crystal & symmetry & theory & magnetic moment per atom [Bohr magnetons per atom] \\
\hline
rhombohedral Ba$_2$BiTaO$_6$ & No. 148 & r²SCAN+rVV10 & 0.00 \\